Compound  Space group  Case  Method  Change in volume [%]
VMoS5  I4mm, tetragonal  under 8 GPa pressure  DFT-PBE  -15.60
RuPBr  P-6m2, hexagonal  under 0.5 GPa pressure  rVV10  -4.620